Computed values

Q: What does PBEsol on r²SCAN geometries give for substitutional silicon on an tantalum site in a-TaC (mean over sites) (remark: not checked against measurements; a learned potential made the glass)?
A: The E_sub (vs. bulk Si and bulk Ta) is 2.62 eV.

Task: estimate the BEEF-vdW on rescaled rev-vdW-DF2 geometries result for substitutional F at the Mo site 1.5 Å below the Si-terminated Mo₃Si(110) surface (F relaxes off the site) (remark: the same calculation in rev-vdW-DF2 missed its lab check on pure metals; metastable, as the impurity lies lower away from the site).
Answer: substitution energy ΔE_sub (F source: HF gas minus 0.5 H₂, Mo sink: solid Mo) 2.10 eV and seg. energy (ref. like site at depth 4.1 Å, negative favors this site) -1.36 eV

Task: estimate the r2SCAN result for substitutional gold on an zirconium site in a-Ni₅₀Zr₅₀ (mean over sites) (remark: not checked against measurements; a learned potential made the glass; only 2 sites gave a value).
Answer: E_sub (vs. bulk Au and bulk Zr) -0.44 eV

Task: estimate the rev-vdW-DF2 result for one silver atom incorporated on the scandium sublattice of Al₃Sc at 2.6 Å below the Al/Sc-terminated (111) face (remark: this method missed its lab check on pure metals).
Answer: Ag_Sc defect formation energy with chemical potentials from solid Ag and solid Sc 2.09 eV and seg. energy (ref. like site at depth 4.9 Å, negative favors this site) -0.62 eV